{"compound": "sodium tetrathiovanadate", "space_group": "I-43m", "system": "species: S", "method": "r²SCAN+rVV10", "reaction energy for loss of solid sulfur [eV per S atom]": 0.78, "relative mass loss Δm/m_0 for the first S removal step [%]": 12.9}